Formula & Symmetry & Case & Functional & Remark & Isotropic ¹⁷⁷Hf hyperfine coupling a [MHz] & Axial ¹⁷⁷Hf hyperfine coupling b (A∥ = a + 2b) [MHz] \\
\hline
monoclinic HfO2 & P21/c & C on O's site next to Mg on Hf's site, charge +1, spin 1/2, on the O site with 3 Hf at a mean 2.08 Å, about C1 symmetry, nucleus: Hf with 7 O at 2.01 to 2.27 Å and 1 C at 2.66 Å, 2.66 Å from the atom with the most spin & HSE06 & the isotropic part lacks core polarization & 22.5 & 1.19 \\